Calculated properties

Calculations on the (100) CeRuSiH surface (P4/nmm) (slab thickness = 8.3 Å) with PBEsol+SOC yield a surface energy of 1.88 J/m2. With r²SCAN, we obtain for the (10-10) surface of Hf2RuAl3 (P63/mmc) (4.5 Å film) a surface energy of 1.89 J/m2. Calculations on the (100) RhAgTe<sub>4</sub> surface (P2/m) (slab thickness = 15.4 Å) with r²SCAN yield a surface energy of 0.29 J/m2. With vdW-DF-cx, we obtain for the (010) surface of Pd4Te (Fdd2) (9.9 Å film) (remark: doubtful: it includes the strain energy of another functional's geometry) a surface energy of 1.56 J/m2.